Calculated properties

| Compound | Case | Functional | Remark | Result |
|---|---|---|---|---|
| amorphous In-Ga oxide (In:Ga = 1:5) | Ga atom (bonded to 4 O and 1 H; to 4 O without the defect; 2.11 Å from the defect) at interstitial H (charge -1; as H on metal; nearest metals Ga at 1.6 Å, Ga at 2.1 Å, In at 2.9 Å, Ga at 3.0 Å and Ga at 3.0 Å) | HSE06 on r²SCAN geometries | such values missed their lab check; a learned potential made the glass; usually not the lowest form at this charge | ⁷¹Ga quadrupolar coupling constant C_Q -13.0 MHz |
| amorphous Ga-Zn oxide (Ga:Zn = 2:1) | Ga atom (with a share of the trapped electrons; neighbours O at 1.85, 1.86 and 1.93 Å; nearest metal Ga at 2.47 Å; 4.62 Å from the defect) at interstitial H (charge -1; as a hydroxyl; nearest metals Ga at 2.5 Å, Ga at 2.7 Å, Ga at 3.1 Å, Ga at 3.3 Å and Ga at 3.3 Å) | HSE06 on r²SCAN geometries | such values missed their lab check; a learned potential made the glass; metals trap two of the electrons; includes a lasting rearrangement of the glass | ⁷¹Ga quadrupolar coupling constant C_Q 17.3 MHz; quadrupole asymmetry parameter η 0.47 |
| amorphous In-Ga-Zn oxide (In:Ga:Zn = 3:2:1) | Ga atom (bonded to 4 O at 1.81 to 1.87 Å) (the lower in coupling of 2 such), defect-free, quenched sample 5 | LAK on r²SCAN geometries | such values missed their lab check; a learned potential made the glass | ⁷¹Ga quadrupolar coupling constant C_Q 6.8 MHz |
| a-Ga-Zn-O (cation ratio Ga:Zn = 5:1) | Ga atom (bonded to 5 O; to 4 O without the defect; 3.37 Å from the defect) at an O vacancy (charge +2; the missing O was bonded to 3 Ga; nearest metals Ga at 2.6 Å, Ga at 2.7 Å, Ga at 2.8 Å, Ga at 3.0 Å and Ga at 3.4 Å) | r2SCAN | such values missed their lab check; a learned potential made the glass | ⁷¹Ga quadrupolar coupling constant C_Q -16.1 MHz; quadrupole asymmetry parameter η 0.63 |
| a-Ga-Zn-O (cation ratio Ga:Zn = 1:2) | Ga atom (bonded to 4 O at 1.82 to 1.95 Å), quenched sample no. 6, free of defects | LAK on r²SCAN geometries | such values missed their lab check; a learned potential made the glass | ⁷¹Ga quadrupolar coupling constant C_Q 21.6 MHz |
| a-In-Ga-O (cation ratio In:Ga = 1:2) | Ga atom (bonded to 6 O; to 5 O without the defect; 3.01 Å from the defect) at an O vacancy holding one H (charge +1; as H on metal; the missing O was bonded to 1 In and 2 Ga; nearest metals Ga at 1.8 Å, Ga at 1.9 Å, In at 2.1 Å, Ga at 3.0 Å and Ga at 3.3 Å) | HSE06 on r²SCAN geometries | such values missed their lab check; a learned potential made the glass | ⁷¹Ga quadrupolar coupling constant C_Q 19.8 MHz |
| amorphous-phase Ga₂O₃ | Ga atom (bonded to 5 O; 3.98 Å from the defect) at interstitial H (charge -1; as H on metal; nearest metals Ga at 1.5 Å, Ga at 2.6 Å, Ga at 2.6 Å, Ga at 2.7 Å and Ga at 3.4 Å) | LAK on r²SCAN geometries | such values missed their lab check; a learned potential made the glass; usually not the lowest form at this charge | ⁷¹Ga quadrupolar coupling constant C_Q -19.3 MHz |
| a-Ga-Zn-O (cation ratio Ga:Zn = 1:1) | Ga atom (bonded to 4 O; 3.85 Å from the defect) at interstitial H (charge -1; as a hydroxyl; nearest metals Zn at 2.5 Å, Zn at 2.6 Å, Zn at 3.0 Å, Ga at 3.0 Å and Zn at 3.2 Å) | LAK on r²SCAN geometries | such values missed their lab check; a learned potential made the glass; metals trap two of the electrons | ⁷¹Ga quadrupolar coupling constant C_Q 6.4 MHz |
| a-In-Ga-O (cation ratio In:Ga = 2:1) | Ga atom (bonded to 5 O; 3.65 Å from the defect) at interstitial H (charge +1; as a hydroxyl; nearest metals In at 2.6 Å, In at 2.8 Å, In at 2.8 Å, Ga at 3.3 Å and In at 3.6 Å) | LAK on r²SCAN geometries | such values missed their lab check; a learned potential made the glass | ⁷¹Ga quadrupolar coupling constant C_Q -17.0 MHz |
| amorphous In-Ga-Zn oxide (In:Ga:Zn = 1:4:1) | Ga atom (bonded to 4 O at 1.80 to 1.93 Å), defect-free, quenched sample 7 | r²SCAN with semicore states | such values missed their lab check; a learned potential made the glass | ⁷¹Ga quadrupolar coupling constant C_Q -33.1 MHz |
| a-In–Ga–Zn–O with cation ratio In:Ga:Zn = 1:3:2 | Ga atom (bonded to 5 O at 1.86 to 2.10 Å), quenched sample no. 6, free of defects | r²SCAN with semicore states | such values missed their lab check; a learned potential made the glass | ⁷¹Ga quadrupolar coupling constant C_Q -18.2 MHz |
| a-In-Ga-O (cation ratio In:Ga = 3:1) | Ga atom (bonded to 5 O at 1.86 to 2.04 Å), quenched sample no. 5, free of defects | LAK on r²SCAN geometries | such values missed their lab check; a learned potential made the glass | ⁷¹Ga quadrupolar coupling constant C_Q 7.9 MHz |